transition-state theory on r2SCAN+rVV10 run on bare TiN(100), MoCl5 adsorbed on a full inhibitor layer of pyridine (bound by pyridine → C5H4N* + ½ H2; 4.5 per nm²), less one molecule per cell,, 1.78 nm² cell, gas at 10 Pa (remark: not checked against measurements; with estimated vibrations) finished: log10 of the equilibrium fractional coverage by the intact molecule, ignoring reactions (400 °C) = 0.0
r2SCAN run on amorphous Ga2O3 (a-Ga2O3), O atom (bonded to 3 Ga; 3.51 Å from the defect) at interstitial H (charge -1; as a hydroxyl; nearest metals Ga at 2.4 Å, Ga at 2.4 Å, Ga at 2.8 Å, Ga at 3.2 Å and Ga at 3.4 Å) (remark: not checked against measurements; a learned potential made the glass; metals trap two of the electrons, and in HSE06 such forms are almost never as stable as charge +1; includes a lasting rearrangement of the glass; without the cell's charged background, about 0.2 eV higher per unit of positive charge; with the core hole its sign may differ) finished: initial-state O 1s binding-energy shift (relative to its element's mean in the defect-free film) = 0.09 eV, initial-state O 1s binding-energy shift (relative to the same atom without the defect) = -0.32 eV
transition-state theory on HSE06-D3(BJ)//r2SCAN+rVV10 run on methylated amorphous SiO2 (a model of SiOCH), with 2.8 Si-CH3 and 1.4 OH per nm², tricarbonyl(trimethylenemethane)ruthenium adsorbed on a full inhibitor layer of acetic acid (bound by AcOH + OH* → C2H3O2* + H2O; 0.7 per nm²), 1.45 nm² cell (remark: not checked against measurements; one patch of a glass that a learned potential made; the slab may have a lower form; with estimated vibrations) finished: log10 of the rate constant of molecular desorption in s⁻¹ (150 °C) = 11.9, log10 of the rate constant of molecular desorption in s⁻¹ (250 °C) = 13.0
ωB97M-V//ωB97X-D3(BJ) run on reaction SiBrI(g) + e⁻ → SiI⁺(g) + Br⁻(g) + e⁻ (remark: not checked against measurements) finished: thermochemical threshold energy at 0 K = 7.47 eV
RPBE//r2SCAN+rVV10 run on hydroxylated Y2O3 (bixbyite) (111), 3.1 bridging OH/nm^2, reaction O-H* + HfCl4 → O-HfCl3* + HCl (first ligand exchange), 1.94 nm² cell (remark: r2SCAN+rVV10 missed its lab check on barriers; a barrierless path may exist; a lower path may exist; the saddle may be that of another motion) finished: activation barrier (from the adsorbed state) = 1.33 eV, transition-state energy (relative to the separated reactants) = -0.35 eV
harmonic transition-state theory on r2SCAN+rVV10//rev-vdW-DF2 run on reaction CH2NC* + O* → CHNC* + OH* on the Ru(0001) surface (remark: the same calculation in rev-vdW-DF2 missed its lab check on barriers) finished: log10 of the forward rate constant in s⁻¹ (200 °C, per site at unit coverages) = -3.5, log10 of the forward rate constant in s⁻¹ (300 °C, per site at unit coverages) = -0.7, log10 of the forward rate constant in s⁻¹ (400 °C, per site at unit coverages) = 1.3, log10 of the backward rate constant in s⁻¹ (300 °C, per site at unit coverages) = 3.6
rev-vdW-DF2 run on Co/Si-terminated CoSi2(110) with adsorbed cyclo-CH2CH2CH2CHCH finished: shortest bond from adsorbate C to surface Si = 1.93 Å, longest C-C bond length within the adsorbate = 1.56 Å
rev-vdW-DF2//r2SCAN+rVV10 run on ZnF2(110), ligand transfer F* + SiCl2(CH3)2 → Cl* + SiFCl(CH3)2, which hands Cl to a top Zn atom (originally bonded to 5 F), 1.65 nm² cell (remark: r2SCAN+rVV10 missed its lab check on barriers) finished: activation barrier (from the adsorbed state) = 0.81 eV, transition-state energy (relative to the separated reactants) = -0.10 eV, reverse barrier (from the adsorbed products) = 0.68 eV, overall barrier (largest rise from any state to a later one, desorption included) = 0.81 eV
PBEsol on HSE06 geometries run on alpha-Al2O3, Ge_Al-Vac_O, charge 0, spin 1/2, about C1 symmetry, nucleus: Al with 5 O at 1.82 to 1.98 Å, 3.18 Å from the atom with the most spin (remark: the isotropic part lacks core polarization) finished: isotropic ²⁷Al hyperfine coupling a = 115 MHz, axial ²⁷Al hyperfine coupling b (A∥ = a + 2b) = 8.27 MHz
dielectric-dependent range-separated hybrid r2SCAN run on O2-for-Se substitution in a suspended 2H-WSe2 monolayer (remark: such values missed their lab check) finished: transition level above valence band (0/-1) = 2.46 eV, transition level below conduction band (0/-1) = 0.11 eV, transition level relative to the vacuum level (0/-1) = -3.30 eV
HSE06 on r2SCAN geometries run on SnO2:H (P42/mnm, 2.08% of the O sublattice, [H] = 1.1×10²¹ cm⁻³), periodic array of neutral dopants, at the undoped r2SCAN lattice, no spin-orbit coupling (remark: not checked against measurements) finished: band velocity relative to the undoped band's (corrected for the array's band folding, at the Fermi surface) = 0.76, spectral weight kept by the unfolded band (at the Fermi surface) = 75 %, share of the band on H (at the Fermi surface) = 0.6 %, share of the band on the replaced atom before doping (at the Fermi surface) = 0.9 %
DD-RSH-CAM run on 2H-MoTe2 (P6_3/mmc), C_i defect (remark: a lower state may be missing; this method missed its lab check) finished: lowest stable charge = 0.00 e